First-principles data

hexagonal InN, (11-20) face, d_slab = 10.6 Å; HSE06; electron affinity: 4.74 eV; vs observed: InN (P63mc): electron affinity 5.8 eV (approximate)
NiAs-type CrSb; r2SCAN+rVV10; density of states within about 0.2 eV of the Fermi level: 0.403 states/eV per atom; mean Fermi velocity: 5.461 10⁵ m/s; spin polarisation near the Fermi level: 51.40 %; largest spin moment on one atom: 3.210 μB; vs observed: ordered moment 2.7 μB (for Cr, 298 K, neutron diffraction)
SnPt2SSe5 (#8); PBE+D3(BJ); lattice constant a: 19.51 Å; lattice constant b: 3.765 Å; lattice constant c: 5.209 Å; density: 8.121 g/cm³; mean distance to the nearest neighbour: 2.510 Å; β of the conventional cell: 90.37 °
PtPdGeSi (#26); PET-OMAD-S (machine-learned potential); shear modulus (Hill average): 53.43 GPa; Young's modulus (Hill average): 144.0 GPa; Poisson's ratio (Hill average): 0.348; longitudinal speed of sound in a polycrystal: 4.588 km/s; transverse speed of sound in a polycrystal: 2.215 km/s; elastic Debye temperature: 298.4 K